At the LDA on r2SCAN+rVV10 geometries level, a polar o-phase (Pca21) HfO₂ (111) film with 6 layers of metal ions and vacuum on both sides (polar axis c, with 1 × (OH⁻ added on the positive face and H⁺ added on the negative face), doped with 1 La for Hf and 1 interstitial H per 45 Å² cell, dopants in the middle layers) (remark: not checked against measurements; sensitive to the arrangement of H; its sign can depend on which middle layer the dopants took) shows a vacuum-level offset of the doped film minus that of the undoped film (positively polarized surface relative to negatively polarized surface) of -0.16 eV.
According to LDA on r2SCAN+rVV10 geometries, a free-standing (101) slab of tetragonal (P42/nmc) HfO₂ with 6 cation layers (indexed on a 3.6 × 3.6 × 5.2 Å cell, with 2 H2O taken up on each face, doped with 1 Al for Hf and 1 interstitial H per 45 Å² cell, dopants in the middle layers) (remark: not checked against measurements; the doped film is only metastable; sensitive to the arrangement of H; its sign can depend on which middle layer the dopants took) has a vacuum-level step of the doped film minus that of the undoped film (each as the originally higher-level face minus the other) of 0.17 eV.